Simulation summary

rutile magnesium difluoride, Cd substituting for Mg
functional: r²SCAN with HSE06 band edges
remark: a further charge may be stable
maximum stable charge state: 0.00 e
lowest stable charge state: -2 e

m-zirconium oxide, complex formed by F substituting for O and C substituting for O, charge 0, spin 1/2, on the O site with 4 Zr at a mean 2.21 Å and the O site with 3 Zr at a mean 2.09 Å, about C1 symmetry, nucleus: Zr with 5 O at 2.09 to 2.17 Å, 1 F at 2.22 Å and 1 C at 2.24 Å, 2.24 Å from the atom with the most spin
functional: r²SCAN on HSE06 geometries
remark: this charge is never the stable one
⁹¹Zr quadrupole coupling constant CQ: -37.3 MHz
atomic spin population (Voronoi partitioning): 0.061 electrons